DFT results

triclinic CsRbLi2SiO4 [P-1] by DFT-HSE06 (remark: doubtful: it includes the strain energy of another functional's geometry) => energy of mixing from Rb2Li2SiO4 and Cs2Li2SiO4 in the P-1 structure -2.179 meV/atom